Calculated properties

compound, case, method, remark, result
pristine TiN(100), "reaction Ru(EtCp)(NC4H4) → Ru(EtCp)* + NC4H4* (Ru(EtCp)(NC4H4) = (ethylcyclopentadienyl)(pyrrolyl)ruthenium) at a full inhibitor layer of butanethiol (bound by BuSH → C4H9S* + ½ H2; 5.6 per nm²), surface cell area 1.78 nm²", optB88-vdW//r²SCAN+rVV10, "not checked against measurements; from a constrained structure, not a true saddle; the inhibitors move aside, over an unknown barrier; the reference layer relaxed to a lower form", "transition-state energy (relative to the separated reactants) 6.35 eV; shift of the transition-state energy by the inhibitor (inhibited less uninhibited surface, each at its best site) 6.94 eV"
clean W(110) surface, "reaction Zr(NMe2)4 → C8H23N4Zr* + H* (by C-H scission; Zr(NMe2)4 = tetrakis(dimethylamido)zirconium) at a full inhibitor layer of aniline (bound by aniline → C6H6N* + ½ H2; 2.7 per nm²), surface cell area 1.48 nm²", optB88-vdW//r²SCAN+rVV10, not checked against measurements; an unconfirmed saddle, "transition-state energy (relative to the separated reactants) 0.09 eV; activation barrier (from the adsorbed state) 1.26 eV; shift of the transition-state energy by the inhibitor (inhibited less uninhibited surface, each at its best site) 3.18 eV"
α-cristobalite SiO₂(101) with 4.9 Q³ silanols per nm², "reaction O-[C3H9Si]* + MoCl5 → O-MoCl4* + [C3H9Si]Cl at a full inhibitor layer of (dimethylamino)trimethylsilane (bound by SiMe3(NMe2) + H* → SiC3H9* + C2H7N; 2.5 per nm²), surface cell area 1.63 nm²", optB88-vdW//r²SCAN+rVV10, not checked against measurements; a higher saddle may lie on the way, transition-state energy (relative to the separated reactants) 2.52 eV; activation barrier (from the adsorbed state) 3.15 eV
bare Cu(111), "reaction [C2H3O2]* + Ru(EtCp)(dmpd) → dmpd* + [C2H3O2]Ru(EtCp)* (Ru(EtCp)(dmpd) = (2,4-dimethylpentadienyl)(ethylcyclopentadienyl)ruthenium) at a full inhibitor layer of acetic acid (bound by AcOH → C2H3O2* + ½ H2; 6.7 per nm²), 1.48 nm² cell", rev-vdW-DF2//r²SCAN+rVV10, "not checked against measurements; a surface atom is drawn up, over an unknown barrier; from a constrained structure, not a true saddle", transition-state energy (relative to the separated reactants) 4.03 eV; activation barrier (from the adsorbed state) 4.41 eV